DFT results

A surface Mo atom (bonded to 10 Mo, and to C of the adsorbate; level with the adsorbate-free surface's top heavy atom; one of 6 alike) beside reacted InMe3 (split into CH3In (on Mo) and 2 × CH3 (on Mo)) on bare Mo(110) slab (coverage 0.89 × 10¹⁴ cm⁻²) was studied in r²SCAN+rVV10 (remark: other products may be lower), where its smallest bonded Mo–Mo distance equals 2.66 Å, its longest Mo–Mo bond equals 3.18 Å and its distance from surface Mo to the bonded C atom of the adsorbate equals 2.43 Å.